At the LC-ωPBE + transition-state theory with a kT/h prefactor level, a Si dangling bond (backed by two C and one O) near the interface of SiO2 on 3C-SiC(001) (0.8 Å into the 3C-SiC from interface 1, total charge 0, reaction: Si• + H2O → Si-OH + H) (remark: one path at one site in one model; the bonds that change differ from those named; a higher saddle may be missing; not checked against measurements) shows a log10 of the ZPE-corrected forward rate constant in s⁻¹ at 125 °C of -16.8 and a log10 of the ZPE-corrected forward rate constant in s⁻¹ at 400 °C of -4.4.
At the r2SCAN + transition-state theory with a kT/h prefactor level, the •Si≡O3 defect near the SiO2/Si(001) interface (3.1 Å into the amorphous SiO2 from interface 1, total charge 0, reaction: Si• + HF → Si-F + H) (remark: one path at one site in one model; not checked against measurements) shows a log10 of the ZPE-corrected forward rate constant in s⁻¹ at 125 °C of 4.3 and a log10 of the ZPE-corrected forward rate constant in s⁻¹ at 400 °C of 8.0.